DFT results

Crystal	Symmetry	System	Functional	Remark	Result
Rh5NiIn6	P2/m	neutral In vacancy (next to 6 In, 1 Ni and 7 Rh), 24-atom cell	TM	-	density of states N(E) averaged over approximately E_F ± 0.4 eV 0.414 states/eV per atom
WMnB4	P21/m, #11	-	r2SCAN	-	density of states N(E) averaged over approximately E_F ± 0.4 eV 0.309 states/eV per atom; degree of spin polarisation around E_F 23.24 %; maximum spin magnetic moment on a single atom 2.902 μB
Mo3WNb2	Cmmm, #65	-	HSE06	-	density of states N(E) averaged over approximately E_F ± 0.4 eV 0.455 states/eV per atom
Sr3Al2SnO9	P-3m1	neutral H interstitial, 45-atom cell	r2SCAN	-	density of states N(E) averaged over approximately E_F ± 0.4 eV 0.508 states/eV per atom
Ag2RhCl6	R-3	neutral Ag vacancy, 36-atom cell	HSE06+D3(BJ)	-	density of states N(E) averaged over approximately E_F ± 0.4 eV 0.513 states/eV per atom
V2Nb3N5	P-6m2, #187	O incorporated on the N sublattice (next to 3 Nb and 3 V), 1 of 20 replaced	rMS-RPBEl	-	density of states N(E) averaged over approximately E_F ± 0.4 eV 0.145 states/eV per atom
InPd14Zr	P4/mmm, #123	neutral Pd vacancy (site 2 of 5), periodic cell with 32 atoms	HSE06	-	density of states N(E) averaged over approximately E_F ± 0.4 eV 0.676 states/eV per atom
Al8Cu2Ni3Rh3	P4/mmm, #123	neutral Ni-on-Cu antisite defect, periodic cell with 32 atoms	r2SCAN	-	density of states N(E) averaged over approximately E_F ± 0.4 eV 0.386 states/eV per atom
Ru3TiSc2Si3	Cm, #8	Ni incorporated on the Si sublattice (next to 3 Ru, 4 Sc and 2 Ti), 1 of 9 replaced	r2SCAN	doubtful: the average over energy may be far from the value at the Fermi level itself, and can even change the other way	density of states N(E) averaged over approximately E_F ± 0.4 eV 0.322 states/eV per atom
Sc2PdAg	Fm-3m	neutral Sc-on-Pd antisite, 32-atom cell	r2SCAN	-	density of states N(E) averaged over approximately E_F ± 0.4 eV 0.802 states/eV per atom
In3Ni2	P-3m1, #164	-	MS1	-	density of states N(E) averaged over approximately E_F ± 0.4 eV 0.334 states/eV per atom
Cu3AlTi	R3m, #160	-	GAM	-	density of states N(E) averaged over approximately E_F ± 0.4 eV 0.719 states/eV per atom; degree of spin polarisation around E_F 6.15 %; maximum spin magnetic moment on a single atom 0.109 μB
Sc3Co2In4	P-6	-	PBEsol	-	density of states N(E) averaged over approximately E_F ± 0.4 eV 0.606 states/eV per atom; degree of spin polarisation around E_F -10.81 %; maximum spin magnetic moment on a single atom 0.523 μB
Zr2Hf8C7N	Cc, #9	dopants far apart	PBEsol	-	density of states N(E) averaged over approximately E_F ± 0.4 eV 0.298 states/eV per atom
SnHfS2Te2	P-3m1, #164	neutral Sn vacancy, periodic cell with 24 atoms	optB88-vdW	-	density of states N(E) averaged over approximately E_F ± 0.4 eV 0.284 states/eV per atom
In2Ba4O	I41/amd, #141	-	r2SCAN	-	density of states N(E) averaged over approximately E_F ± 0.4 eV 0.267 states/eV per atom